With r2SCAN with semicore states, we obtain for an O atom (bonded to 1 In, 1 Ga and 1 Zn at 1.84 to 2.17 Å) in amorphous InGaZnO<sub>4</sub> quenched at 270 K/ps (defect-free quenched configuration #2) (remark: such values missed their lab check; a learned potential made the glass) a ¹⁷O quadrupolar coupling constant C_Q of 5.86 MHz.